Computed values

Within HSE06 hybrid DFT, the (11-20) surface of AlBAs2 (R3m) (9.3 Å film) is found to have a computed band gap of 1.05 eV.
Within PBE+D3(BJ), CdO2Zn (R3m, No. 160) is found to have a computed band gap of 0.00 eV.
An ultrathin sheet of tungsten(IV) sulfide was studied in HSE06@PBE, where its computed band gap equals 2.49 eV.
Within DFT (PBEsol), a (0001)-oriented film of MnNb2 (thickness ≈ 11 Å, indexed as {111} in the underlying cubic cell) is found to have a computed band gap of 0.00 eV.
Within PBE+D3(BJ), the (11-20) surface plane of Bi2SnZn (R3m, No. 160) (6.9 Å slab) is found to have a computed band gap of 0.00 eV.
The (100) surface plane of Pb3Se2Te (Immm, No. 71) (6.7 Å slab) was studied in DFT (PBE) (remark: doubtful: the gap is so narrow that the bands may be crossed or inverted), where its computed band gap equals 0.02 eV.
3R-moly disulfide was studied in DFT-LDA, where its computed band gap equals 0.74 eV.
An ultrathin sheet of CdI2-type magnesium dibromide (P-3m1, No. 164) (4-layer) was studied in HSE06@PBE, where its computed band gap equals 5.73 eV. As measured, bulk MgBr2 (P-3m1) has a band gap of 8.2 eV.
A (100)-oriented film of PSnSr (roughly 9 angstroms thick, using the ordered phase's crystallographic axes, outermost tin atoms replaced by cadmium) was studied in DFT (PBEsol), where its computed band gap equals 0.00 eV.
The (11-20) surface of Mg4SSe3 (P-6m2) (8.9 Å film) was studied in DFT (PBEsol), where its computed band gap equals 2.29 eV.
Within PBE+D3, the (100) surface plane of Al4As5Ga (I-4, No. 82) (9.0 Å slab) is found to have a computed band gap of 0.55 eV.
The (010) surface plane of AsIn6P5 (Cm, No. 8) (18.8 Å slab) was studied in DFT (PBEsol), where its computed band gap equals 0.79 eV.